Computed values

| crystal | system | functional | remark | result |
|---|---|---|---|---|
| splitting of chemisorbed CH₃CH₂CH₂N(CH₃)CH₃ into adsorbed CH₃CHCH₂N(CH₃)CH₃ and a hydrogen adatom on Al-terminated θ-CuAl₂(001) | - | optB88-vdW//rev-vdW-DF2 | the same calculation in rev-vdW-DF2 missed its lab check | activation barrier from the adsorbed reactant 1.34 eV; energy of the transition state relative to the gas-phase reactant 0.20 eV |
| the reaction MoCl* → Mo* + Cl* on Si-terminated tetragonal MoSi2(112) precovered with 7.3 Si per nm² | 1.24 nm² cell | r²SCAN+rVV10//rev-vdW-DF2 | the same calculation in rev-vdW-DF2 missed its lab check on clean surfaces' barriers; the surface itself rearranges; the layer rearranges into a higher form than its reference, and a lower one may exist; the saddle has no imaginary mode on a rigid slab; the search may have missed a lower arrangement of the layer | activation barrier from the adsorbed reactant 0.22 eV |
| reaction Ti(CH3NCH2)* → Ti* + CH3NCH2* on Si-terminated TiSi(210) (axes b < c < a) | - | optB88-vdW//rev-vdW-DF2 | the same calculation in rev-vdW-DF2 missed its lab check | activation barrier from the adsorbed reactant 1.24 eV |
| reaction Mo(CH2CHCH2)(Cp)* → Mo(Cp)* + CH2CHCH2* on Mo(111) | - | r²SCAN+rVV10//rev-vdW-DF2 | the same calculation in rev-vdW-DF2 missed its lab check; the barrier may be too low, as DFT didn't follow the whole path | activation barrier from the adsorbed reactant 0.28 eV |
| CHCCH* fragmentation step giving CHC* + CH* on an Rh(111) slab | - | r²SCAN+rVV10//rev-vdW-DF2 | the same calculation in rev-vdW-DF2 missed its lab check; the slab's lower magnetic state isn't used | activation barrier from the adsorbed reactant 1.23 eV |
| reaction Ir(CH2CHCCH2)(Cp)* → Ir(Cp)* + CH2CHCCH2* on Ir(111) | - | optB88-vdW//rev-vdW-DF2 | the same calculation in rev-vdW-DF2 missed its lab check | activation barrier from the adsorbed reactant 0.11 eV |
| splitting of surface-bound SiClOC(CH₃)(CHC(CH₃)(O)) into acac* and SiCl* on the Co/Si-terminated (100) facet of CoSi | acac: acetylacetonate | optB88-vdW//rev-vdW-DF2 | the same calculation in rev-vdW-DF2 missed its lab check; the saddle has no imaginary mode on a rigid slab | activation barrier from the adsorbed reactant 0.63 eV |
| cyclo[C(CH₂)CCCCHCH]* → cyclo[C(CH)CCCCHCH]* + H* on Ru(10-15) | - | rev-vdW-DF2 | this method missed its lab check | activation barrier from the adsorbed reactant 0.64 eV |
| reaction cyclo[C(CH2CH3)(SiH)CHCHCHCH]* → cyclo[C(CH2CH3)(Si)CHCHCHCH]* + H* on Ni/Si-terminated NiSi(010) (axes b < a < c) | - | rev-vdW-DF2 | this method missed its lab check | activation barrier from the adsorbed reactant 0.41 eV |
| reaction Ni(Me-amd)* → Ni(CH3NC(CH3)NCH2)* + H* on Ni(111) | Me-amd: N,N'-dimethylacetamidinate | optB88-vdW//rev-vdW-DF2 | the same calculation in rev-vdW-DF2 missed its lab check | activation barrier from the adsorbed reactant 0.78 eV |
| AlBrI₃* → AlI₃* + Br* on the Al-terminated Al₃Ti(110) surface | - | rev-vdW-DF2 | this method missed its lab check | activation barrier from the adsorbed reactant 0.91 eV |
| dissociation of adsorbed Ti(CH₃)Cl into adsorbed Ti(CH₃) and Cl on the N/Ti-terminated TiN(100) surface | - | RPBE//rev-vdW-DF2 | - | activation barrier from the adsorbed reactant 1.51 eV |
| reaction EtCpH* → (EtCp)* + H* on Al-terminated RuAl(100) | EtCpH: 1-ethylcyclopentadiene | RPBE//rev-vdW-DF2 | - | activation barrier from the adsorbed reactant 0.53 eV; energy of the transition state relative to the gas-phase reactant 0.23 eV |
| reaction Ni(acac)* → Ni* + acac* on Al/Ni-terminated NiAl(110) precovered with 6.4 O per nm² | 0.94 nm² cell, acac: acetylacetonate | optB88-vdW//rev-vdW-DF2 | the same calculation in rev-vdW-DF2 missed its lab check on clean surfaces' barriers; the surface itself rearranges; the saddle has no imaginary mode on a rigid slab; the search may have missed a lower arrangement of the layer | activation barrier from the adsorbed reactant 0.64 eV |
| dissociation of adsorbed W(CH₃)₆ into adsorbed W(CH₂)(CH₃)₅ and H on W(110) | - | r²SCAN+rVV10//rev-vdW-DF2 | the same calculation in rev-vdW-DF2 missed its lab check; a reactant or product has no intact minimum | activation barrier from the adsorbed reactant 0.43 eV; energy of the transition state relative to the gas-phase reactant -0.62 eV |
| dissociation of adsorbed Al(C₂H₅)₂Cl into adsorbed Al(C₂H₅)₂ and Cl on the Al/Ir-terminated IrAl(110) surface | - | optB88-vdW//rev-vdW-DF2 | the same calculation in rev-vdW-DF2 missed its lab check | activation barrier from the adsorbed reactant 0.29 eV; energy of the transition state relative to the gas-phase reactant -1.78 eV |
| HCHO* → HCO* + H* on the Si-terminated CoSi₂(111) surface | - | rev-vdW-DF2 | this method missed its lab check | activation barrier from the adsorbed reactant 0.67 eV; energy of the transition state relative to the gas-phase reactant -0.56 eV |
| splitting of chemisorbed Al(CH₃) into a aluminum adatom and adsorbed CH₃ on CoAl(110) with a mixed aluminum/cobalt termination | - | rev-vdW-DF2 | this method missed its lab check | activation barrier from the adsorbed reactant 1.29 eV |
| the reaction CH3NH2* → CH3* + NH2* on Si-terminated NbSi2(10-12) | - | rev-vdW-DF2 | this method missed its lab check; the surface itself rearranges | activation barrier from the adsorbed reactant 1.66 eV |
| Co(0001)-mediated cleavage BHN(C(CH₃)(NCH(CH₃)₂))(CH(CH₃)₂)_ads → iPr-amd_ads + BH_ads | iPr-amd: N,N'-diisopropylacetamidinate | RPBE//rev-vdW-DF2 | - | activation barrier from the adsorbed reactant 1.61 eV |
| reaction cyclo[CH₂CH₂CH₂CH₂CH₂CH]* → cyclo[CH₂CH₂CH₂CH₂CHCH]* + H* on Si-terminated Mo₃Si(110) | - | r²SCAN+rVV10//rev-vdW-DF2 | the same calculation in rev-vdW-DF2 missed its lab check | activation barrier from the adsorbed reactant 1.27 eV |
| splitting of cyclo[CH(SiH₂)CHCHCHCH] into cyclo[CH(SiH)CHCHCHCH] and atomic hydrogen on silicon-terminated IrSi(011) (all species adsorbed, axes b < a < c) | - | r²SCAN+rVV10//rev-vdW-DF2 | the same calculation in rev-vdW-DF2 missed its lab check | activation barrier from the adsorbed reactant 0.22 eV |
| surface reaction Al(N(CH₃)₂)F₂(ads) → Al(N(CH₃)₂)F(ads) + F(ads) on aluminum-terminated Al₃Ta(110) | - | rev-vdW-DF2 | this method missed its lab check; the top lies below the separated reactants or products | activation barrier from the adsorbed reactant 0.70 eV; energy of the transition state relative to the gas-phase reactant -2.04 eV |
| dissociation of adsorbed AlBrI into adsorbed AlBr and I on the Al/Sc-terminated Al₃Sc(111) surface | - | RPBE//rev-vdW-DF2 | - | activation barrier from the adsorbed reactant 0.06 eV |
| dissociation of Mo(NH₂)F₂* into MoF₂* and NH₂* on Mo/N-terminated β-Mo₂N(001) | - | optB88-vdW//rev-vdW-DF2 | the same calculation in rev-vdW-DF2 missed its lab check | activation barrier from the adsorbed reactant 0.73 eV |
| loss of one Cl atom from adsorbed SiBr₃Cl to the surface, forming SiBr₃* and Cl*, on Si-terminated TiSi₂ (C54) (111) | - | rev-vdW-DF2 | this method missed its lab check | activation barrier from the adsorbed reactant 0.54 eV; energy of the transition state relative to the gas-phase reactant 0.07 eV |